Calculated properties

formula; symmetry; theory; off-diagonal fraction κ_OD/κ_L at 600 K (BTE, r2SCAN) [%]; max-to-min anisotropy ratio of the phonon thermal conductivity at 600 K from r²SCAN BTE calculations; 600 K lattice thermal conductivity (LTC) in the lowest-κ direction from r2SCAN Boltzmann transport calculations [W m⁻¹ K⁻¹]; r2SCAN BTE mode-averaged phonon linewidth normalized by frequency at 600 K [%]; average lattice thermal conductivity at 600 K (r2SCAN) [W m⁻¹ K⁻¹]
AcTaO4; P21/c; Boltzmann equation in r2SCAN; 43.00; 1.56; 1.23; 6.80; 1.64
Ba₂La₂Nd₂Mg₃HfTa₂O₁₈; P2₁/c, monoclinic; Boltzmann equation in r2SCAN; 56.34; 1.13; 1.29; 7.76; 1.37